With HSE06-D3(BJ)//r2SCAN+rVV10 with a ωB97M-V cluster correction, we obtain for the reaction O-H* + ZnEt2 → O-ZnEt* + C2H6 (first ligand exchange) on tetragonal α-cristobalite SiO2(101), 2.4 OSiMe3 nm⁻² plus 2.4 OH nm⁻² (calculated in a cell of 1.63 square nanometers) (remark: not checked against measurements) a pre-reaction adsorption energy (negative = energetically favorable) of -0.73 eV, a reaction energy from separated reactants to separated products of -1.42 eV, a pre-desorption reaction energy E_rxn (vs. separated reactants) of -1.66 eV and an E_des of the gas-phase product of 0.25 eV.